Within HSE06 on r2SCAN geometries, an O atom (bonded to 1 In and 2 Ga; 3.28 Å from the defect) at interstitial H (charge +1; as a hydroxyl; nearest metals Ga at 2.4 Å, Ga at 2.6 Å, In at 2.7 Å, In at 2.8 Å and Ga at 2.9 Å) in amorphous InGaZnO4 (cooled at 270 K/ps) (remark: such values missed their lab check; a learned potential made the glass) is found to have a quadrupole coupling C_Q of ¹⁷O of 5.77 MHz.